Calculated properties

We ran SCAN on tetragonal MgZrZn (P4/nmm, tetragonal) ((001) in-plane biaxial strain of +1.2%) and found that its mean density of states in a window of roughly ±0.2 eV centred on E_F is 0.590 states/eV per atom.

We ran PBEsol+SOC on cubic CoCuAl2 (Fm-3m, cubic) (with the lattice vectors of IrCuAl2) and found that its mean density of states in a window of roughly ±0.2 eV centred on E_F is 0.582 states/eV per atom and its largest local spin magnetic moment μ_spin is 0.000 μ_B.

We ran DFT-r2SCAN on Ti2AgH2 (I4/mmm) and found that its mean density of states in a window of roughly ±0.2 eV centred on E_F is 0.662 states/eV per atom.

We ran AM05 on VMoN (P4/nmm) (on the lattice of NbMoN) and found that its mean density of states in a window of roughly ±0.2 eV centred on E_F is 0.683 states/eV per atom.

We ran DFT-r2SCAN on tetragonal In2PdNi (P4/mmm, tetragonal) ([001], [100] shear strain component = +4.5%) and found that its mean density of states in a window of roughly ±0.2 eV centred on E_F is 0.379 states/eV per atom, its Fermi-surface average of v_F is 8.294 10⁵ m/s, its energy difference ΔE with respect to the unstrained lattice is 6.273 meV atom⁻¹ and its shear stress is 2.800 GPa.

We ran r2SCAN+rVV10 on orthorhombic TiRuAl4 (Amm2, orthorhombic) and found that its mean density of states in a window of roughly ±0.2 eV centred on E_F is 0.420 states/eV per atom, its free-carrier plasma energy averaged over all directions is 4.107 eV and its ⟨ρλ⟩ (orientational average) is 14.73 10⁻¹⁶ Ω m².

We ran DFT-r2SCAN on cubic Co3Si (Pm-3m, cubic) ((111) in-plane biaxial strain of +1.5%) (remark: doubtful: the run may have ended in a false, metastable or unconverged electronic or spin state) and found that its mean density of states in a window of roughly ±0.2 eV centred on E_F is 0.930 states/eV per atom, its Fermi-surface average of v_F is 3.086 10⁵ m/s, its spin polarisation in the vicinity of the Fermi level is -46.81 %, its largest local spin magnetic moment μ_spin is 1.505 μ_B, its energy difference ΔE with respect to the unstrained lattice is 15.59 meV atom⁻¹ and its mean in-plane stress (negative in compression) is 4.019 GPa.

When trigonal Ir2Ni (P-3m1, trigonal) (+2% uniaxial strain parallel to [11-20]) is calculated with DFT (LDA), the mean density of states in a window of roughly ±0.2 eV centred on E_F is 1.332 states/eV per atom, the Fermi-surface average of v_F is 3.858 10⁵ m/s, the largest local spin magnetic moment μ_spin is 0.000 μ_B, the energy difference ΔE with respect to the unstrained lattice is 7.572 meV atom⁻¹ and the uniaxial stress (tension positive) is 9.203 GPa.

We ran SG4 on cubic barium plumbate and found that its mean density of states in a window of roughly ±0.2 eV centred on E_F is 0.391 states/eV per atom.

We ran HSE03 on In4BSb5 (Imm2) (+0.5% biaxial strain in the (001) plane) and found that its mean density of states in a window of roughly ±0.2 eV centred on E_F is 0.017 states/eV per atom, its energy difference ΔE with respect to the unstrained lattice is 0.364 meV atom⁻¹ and its mean in-plane stress (negative in compression) is 0.373 GPa.

When tetragonal ZrGaZn2 (I4/mmm, tetragonal) (with the lattice vectors of ZrGaAl2) is calculated with DFT-r2SCAN, the mean density of states in a window of roughly ±0.2 eV centred on E_F is 0.698 states/eV per atom and the Fermi-surface average of v_F is 4.822 10⁵ m/s.

We ran HSE12s on Ag2CuAl (Imm2) (on the lattice of Ag2CuIn) and found that its mean density of states in a window of roughly ±0.2 eV centred on E_F is 0.271 states/eV per atom and its Fermi-surface average of v_F is 13.04 10⁵ m/s.

We ran DFT-HSE06 on tetragonal Hf3Pd (P4/mmm, tetragonal) and found that its mean density of states in a window of roughly ±0.2 eV centred on E_F is 0.831 states/eV per atom and its Fermi-surface average of v_F is 3.389 10⁵ m/s.

We ran DFT-r2SCAN on tetragonal Zr2CuAs4 (P-4m2, tetragonal) (biaxially strained by +1.5% in the (001) plane, cell otherwise fixed) and found that its mean density of states in a window of roughly ±0.2 eV centred on E_F is 0.216 states/eV per atom, its energy difference ΔE with respect to the unstrained lattice is 7.050 meV atom⁻¹ and its mean in-plane stress (negative in compression) is 3.979 GPa.

We ran r2SCAN+SOC on tetragonal NbSiAs (P4/nmm, tetragonal) (with the lattice vectors of NbSiSb) and found that its mean density of states in a window of roughly ±0.2 eV centred on E_F is 0.229 states/eV per atom.

We ran TASK on rhombohedral cadmium nitride (R-3c, rhombohedral) and found that its mean density of states in a window of roughly ±0.2 eV centred on E_F is 0.099 states/eV per atom.

When tetragonal Ba3In2Zn (P4/mmm, tetragonal) (with the lattice vectors of Ba3Mg2Zn) is calculated with DFT-PBEsol, the mean density of states in a window of roughly ±0.2 eV centred on E_F is 0.849 states/eV per atom, the free-carrier plasma energy averaged over all directions is 3.837 eV, the intraband plasma energy for polarisation parallel to the basal plane is 3.920 eV, the Drude ħω_p (c-axis component) is 3.667 eV, the ⟨ρλ⟩ (orientational average) is 17.74 10⁻¹⁶ Ω m² and the in-plane ρλ product is 16.40 10⁻¹⁶ Ω m².

We ran HSEsol on tetragonal NbPt4 (I4/m, tetragonal) and found that its mean density of states in a window of roughly ±0.2 eV centred on E_F is 0.697 states/eV per atom.

We ran WC on Cu2AuZn3 (P4/mmm) (on the lattice of Pt2AuZn3) and found that its mean density of states in a window of roughly ±0.2 eV centred on E_F is 0.263 states/eV per atom.

When beta-NiMn (uniaxial [001] strain of +4.5%, laterally clamped) is calculated with DFT-PBEsol, the mean density of states in a window of roughly ±0.2 eV centred on E_F is 0.720 states/eV per atom, the Fermi-surface average of v_F is 3.425 10⁵ m/s, the spin polarisation in the vicinity of the Fermi level is -60.32 %, the largest local spin magnetic moment μ_spin is 3.518 μ_B, the energy difference ΔE with respect to the unstrained lattice is 11.80 meV atom⁻¹ and the uniaxial stress (tension positive) is 7.022 GPa.

When tetragonal MgCoGe (P4/nmm, tetragonal) ((001) in-plane biaxial strain of +0.75%) is calculated with rev-vdW-DF2, the mean density of states in a window of roughly ±0.2 eV centred on E_F is 0.679 states/eV per atom, the energy difference ΔE with respect to the unstrained lattice is 0.943 meV atom⁻¹ and the mean in-plane stress (negative in compression) is 1.176 GPa.

When ZrCuGe (P4/nmm) is calculated with DFT-HSE06, the mean density of states in a window of roughly ±0.2 eV centred on E_F is 0.311 states/eV per atom.

When orthorhombic TiMo2TaSi4 (Pmm2, orthorhombic) (-1.5% uniaxial strain parallel to [010]) is calculated with DFT (LDA), the mean density of states in a window of roughly ±0.2 eV centred on E_F is 0.502 states/eV per atom.

We ran PBEsol+U+SOC on CePdGa6 (P4/mmm) (remark: doubtful) and found that its mean density of states in a window of roughly ±0.2 eV centred on E_F is 1.151 states/eV per atom.